First-principles data

Calculations on As on Ga's site with added H near the interface of Al2O3 on As-terminated In0.5Ga0.5As(001) (8.3 Å into the In₀.₅Ga₀.₅As from its upper (001) interface with Al₂O₃, arsenic-terminated (interface 1)) with HSE06 (remark: one site in one model; this method missed its lab check) yield an isotropic As-75 hyperfine coupling constant of the atom with the largest spin density, charge state 0 of 203.5 MHz.
Calculations on an interface-adjacent H interstitial at the coherent Al₀.₂₅Ga₀.₇₅As/GaAs(001) heterointerface (5.6 Å into the Al0.25Ga0.75As from interface 1, bonded to 1 As + 1 Ga at charge +1, bonded to 1 Al at charge -1) with HSE06 (remark: one site in one model; this method missed its lab check) yield an isotropic As-75 hyperfine coupling constant of the atom with the largest spin density, charge state 0 of 306.5 MHz.